Calculated properties

Ag6AlBi in Pmm2, orthorhombic, +0.75% uniaxial strain parallel to [010] by DFT (r2SCAN) -> density of states within about 0.2 eV of the Fermi level 0.272 states/eV per atom